First-principles data

Q: What does r2SCAN+rVV10 give for a free-standing (010) slab of antipolar orthorhombic (Pbca) ZrO2 with 6 cation layers (indexed in a 10.1 × 5.3 × 5.1 Å basis, double-sided HF adsorption, 2 per side per 51 Å² cell) (remark: not checked against measurements)?
A: The mean bond length of OH bound to 2 cations (at the surface) is 2.19 Å and the mean Bader charge of OH bound to 2 cations (at the surface) is -0.66 e.